Computed values

1. La2 Mg1 S5 Zn1 (space group Cmc2₁): r2SCAN shifted to the HSE06 gap computed onset above band gap 0.54 eV, onset of direct absorption at 10 per μm 3.68 eV, direct absorption at 589 nm 0.00 per μm, efficiency of an ideal solar cell 0.5 μm thick by direct absorption 9.7 %
2. C16H4F10N4 (space group P-1): r2SCAN+rVV10 energy above hull 212 meV/atom, cohesive energy 5.37 eV/atom, density 2.10 g/cm³
3. Al1 In1 Mn1 Te4 (space group I4̄): r2SCAN+rVV10 shifted to the HSE06 gap refractive index at long wavelengths 2.72, electronic permittivity 7.38, refractive index at 589 nm 3.10, birefringence at long wavelengths 0.003, birefringence at 589 nm 0.045, onset of direct absorption at 1 per μm 2.23 eV
4. La5Ni2As (space group I4/mcm): r2SCAN formation energy -0.54 eV/atom
5. S4 Sr1 Y2 (space group I4̄2d): r2SCAN field gradient Vzz (S) 2.44 ×10²¹ V/m², field gradient's asymmetry (S) 0.66, quadrupole coupling size (S) 4.10 MHz, highest NQR line (S) 2.19 MHz
6. Eu1 Mo1 O6 Sr2 (space group P2₁/c): HSE06 computed least direct gap 0.47 eV
7. Fr1 H4 Rb3 (space group I4/mmm): r2SCAN+rVV10 distance to the next valence band 0.17 eV
8. Ag3 Au1 S2 (space group R32): r2SCAN shifted to the HSE06 gap refractive index at 589 nm (across c) 2.91, refractive index at 589 nm (along c) 3.02